Calculated properties

| Crystal | Space group | Case | Functional | Remark | Result | measured |
|---|---|---|---|---|---|---|
| SrS3 | P-421m | (100) surface, 16.6 Å film | r²SCAN | - | electron affinity 3.8 eV | - |
| Be2Y2SiO7 | P-421m | - | r²SCAN | - | lattice constant a 7.285 Å; lattice constant c 4.753 Å | a = 7.283, c = 4.755 Å (X-ray diffraction) |
| Zn2STe | #160 | - | GGA-PBEsol | - | volume 23 Å³/atom | - |
| ZrTiS4 | P2/m | sheet, 2 layers | r²SCAN | - | hole mass (harmonic mean over directions) 0.221 m_e | - |
| VMoO5 | #8 | (010) slab, 5.6 Å thick film | BLYP | doubtful: it includes the strain energy of another functional's geometry | surface energy 0.5 J/m2 | - |
| Mg2Pt2ZnIn | #115 | - | HISS | doubtful | density of states within about 0.4 eV of the Fermi level 0.352 states/eV per atom; energy of mixing from MgPtIn and MgPtZn in the F-43m structure 21.64 meV/atom | - |
| Mg3Cd3S2Te4 | #1 | P_S (next to 2 Cd and 2 Mg), substitution level 1/6 | HSEsol | - | theoretical widest gap near the Fermi level 1.009 eV; theoretical gap between filled and empty levels 0.628 eV; net spin moment of the cell 1 μB; largest spin moment on one atom 0.289 μB | - |
| ZrTa3Nb4 | P4/mmm | neutral Zr vacancy, 32-atom cell, from the pure elements | SevenNet-l3i5 (machine-learned potential) | - | defect formation energy 2.4 eV | - |